First-principles data

C8H13BaCoNO10 (P-1) by r²SCAN+U+rVV10 => formation enthalpy -0.94 eV/atom
Rb5AgPoO2 (P4/mmm) by r²SCAN+rVV10 => formation enthalpy -1.08 eV/atom
Zr$_5$Co$_2$Bi (I4/mcm) by r2SCAN => formation enthalpy -0.25 eV/atom
SrLaPt$_2$ (P2$_1$/m) by r2SCAN => formation enthalpy -1.11 eV/atom
Y3MgCuAu2In2 (Amm2) by r2SCAN => formation enthalpy -0.72 eV/atom
CaNiGeN (P4/nmm) by r2SCAN => formation enthalpy -0.74 eV/atom
Pd$_8$GeBi$_2$ (C2/m) by r2SCAN => formation enthalpy -0.28 eV/atom
La$_2$Ag$_3$SnSe$_6$ (C2/m) by r²SCAN+rVV10 => formation enthalpy -1.05 eV/atom
Sr$_2$Rh$_2$Sb (C2/c) by r2SCAN => formation enthalpy -0.68 eV/atom
PdIr$_2$O$_6$ (P321) by r2SCAN => formation enthalpy -0.73 eV/atom
Ba$_3$ScZr$_2$O$_9$ (P$\bar{3}$m1) by r2SCAN => formation enthalpy -3.41 eV/atom
CsKPoO$_3$ (P$\bar{3}$m1) by r2SCAN => formation enthalpy -1.44 eV/atom
Ca2TaIr4Si3 (P-4m2) by r2SCAN => formation enthalpy -0.90 eV/atom
CaScSb (I4/mmm) by r²SCAN+rVV10 => formation enthalpy -1.01 eV/atom
CsCoPuCl6 (C2, #5) by r²SCAN+U => formation enthalpy -1.95 eV/atom
CsKGa2Br8 (R-3) by r²SCAN+rVV10 => formation enthalpy -1.38 eV/atom
K2HgTiO4 (C2) by r2SCAN => formation enthalpy -2.04 eV/atom
La$_2$Rh$_7$P$_4$ (Pmn2$_1$) by r2SCAN => formation enthalpy -1.09 eV/atom
Sr$_2$RhIr$_3$Ge$_4$ (P$\bar{4}$m2) by r2SCAN => formation enthalpy -0.69 eV/atom
Sr$_2$CaZn$_3$ (P4/mmm) by r2SCAN => formation enthalpy -0.18 eV/atom
CrNbO$_4$ (chromium niobate) (Pbcn) by r²SCAN+U => formation enthalpy -2.76 eV/atom
Au$_5$GeBi (P4/mmm) by r2SCAN => formation enthalpy 0.14 eV/atom
Ti$_2$NiRuSb$_2$ (I$\bar{4}$2d) by r2SCAN => formation enthalpy -0.70 eV/atom
Mg$_3$TiZn$_8$ (P3m1) by r2SCAN => formation enthalpy -0.16 eV/atom
ordered NaSe$_{0.5}$S$_{1.5}$ (P2$_1$/c) by r2SCAN => formation enthalpy -0.71 eV/atom
YTi$_2$Ga$_2$ (I4/mmm) by r2SCAN => formation enthalpy -0.52 eV/atom
RbNaNiAs$_2$ (Cmcm) by r2SCAN => formation enthalpy -0.51 eV/atom
MnIrPt$_6$ (C2/m) by r2SCAN => formation enthalpy -0.19 eV/atom
SrSn(PO$_4$)$_2$ (C2/m) by r2SCAN => formation enthalpy -2.58 eV/atom
BaPdPtSb2 (I4/mmm) by r²SCAN+rVV10 => formation enthalpy -0.88 eV/atom
AgAuSb (F$\bar{4}$3m) by r2SCAN => formation enthalpy -0.01 eV/atom
CaSO$_3$ (calcium sulfite) (P2$_1$/m) by r2SCAN => formation enthalpy -2.30 eV/atom; vs lab value: CaSO3 (phase not stated): formation enthalpy = -1156 kJ/mol (298 K)